1. orthorhombic InSbTe3 in Pnma, sheet, thickness of 4 layers: LDA electron affinity χ 4.7 eV
2. (100)-oriented orthorhombic YbCeSe3 surface in Cmcm, 4.0 Å thick: PBEsol (remark: doubtful: the smearing may have much effect on the result) electron affinity χ 4.9 eV